DFT results

- CuAtO₃(OH) [Pnma, No. 62]: r2SCAN+U atomic volume 11.9 Å^3/atom
- HfAsP [P4/nmm, No. 129]: DFT-r2SCAN shear modulus G 56.1 GPa, elastic modulus (E) 147 GPa, Poisson's ratio (μ) 0.31, volumetric mass density 9.02 g/cc, K 128 GPa, universal anisotropic index 1.4